Calculated properties

Al4SbSe3 (space group I4/mmm) / MACE-MPA-0 (machine-learned potential) / isotropic shear modulus μ (Hill approximation): 33.57 GPa / E_Hill: 84.99 GPa / elastic tensor component C11: 128.9 GPa / elastic tensor component C12: 25.99 GPa / elastic tensor component C13: 25.10 GPa / elastic tensor component C33: 133.9 GPa
Sr2RuCuZn6 (space group C2/m) / PET-MAD-S 1.6 (machine-learned potential) / isotropic shear modulus μ (Hill approximation): 21.41 GPa / E_Hill: 57.72 GPa / Poisson's ratio (Voigt–Reuss–Hill average): 0.348 / longitudinal sound velocity vl (polycrystalline): 3.932 km s⁻¹ / speed of sound (shear waves, polycrystal): 1.897 km s⁻¹ / Debye temperature derived from elastic moduli: 232.2 K